First-principles data

We ran GAM on SnSe2 [I-42d] (remark: without LO-TO splitting) and found that its highest Γ-point phonon frequency is 222 1/cm.